Simulation summary

RPBE run on θ-CuAl2 (101)[010] symmetric tilt grain boundary with Ru replacing Al, 1.08 solute atoms per nm² (remark: not checked against measurements; a lower structure of the clean boundary exists) finished: E_seg (best site, relative to the matching site in bulk CuAl2, negative if bound) = -0.68 eV